Calculated properties

At the r2SCAN-D4//ωB97X-D3(BJ) level, the gas-phase ligand exchange Sc(Me-amd)Cp2 + SiH3N(CH3)2 → Sc(N(CH3)2)Cp2 + SiH3N(C(CH3)(NCH3))(CH3) (Me-amd: N,N'-dimethylacetamidinate) (remark: not checked against measurements) shows a TS enthalpy at 298 K relative to separated reactants (singlet pathway, step 1 of 2) of 41.8 kJ mol⁻¹.